ordered Rb$_{0.4}$Na$_{0.6}$Br (C2/m, no. 12), uniaxial strain ε = -0.5% along [001] by DFT-r2SCAN -> conduction-band effective mass 0.37 m_0
ZnBe$_2$S$_3$ (Cc, no. 9) by DFT (LDA) -> conduction-band effective mass 0.34 m_0
Al$_8$PAs$_3$Sb$_4$ (C2, no. 5), uniaxial strain ε = -0.75% along [010] by DFT-r2SCAN (remark: doubtful) -> conduction-band effective mass 0.33 m_0
Cs2PbHgCl6 (Fm-3m), -3.6% uniaxial strain along [111], other dimensions held by DFT-r2SCAN (remark: doubtful) -> conduction-band effective mass 0.28 m_0
SbTaO$_4$ (Cmc2$_1$, no. 36) by DFT-PBEsol -> conduction-band effective mass 0.78 m_0
Y$_3$NbO$_7$ (Cmcm, no. 63), biaxially strained by +2.4% in the (001) plane, cell otherwise fixed by DFT-HSE06 (remark: doubtful) -> conduction-band effective mass 1.21 m_0
AgIrS$_2$ (P$\bar{3}$m1, no. 164) by TM -> conduction-band effective mass 0.26 m_0
rutile SnO2 (P42/mnm), -3% biaxial strain in the (100) plane by WC -> conduction-band effective mass 0.21 m_0; vs experimental value: unstrained SnO2 (P42/mnm): electron mass 0.3 m_e (density-of-states)
xenon dibromide (I4/mmm, no. 139) by DFT (LDA) (remark: doubtful) -> conduction-band effective mass 0.37 m_0
Zn5Se4Te (P3m1) by DFT-r2SCAN -> conduction-band effective mass 0.13 m_0
SrCaZr$_2$O$_6$ (I$\bar{4}$2m, no. 121) by DFT-PBEsol -> conduction-band effective mass 0.91 m_0
tetragonal calcium titanate perovskite, uniaxial strain ε = +1.6% along [100] by DFT-HSE06 (remark: doubtful) -> conduction-band effective mass 0.81 m_0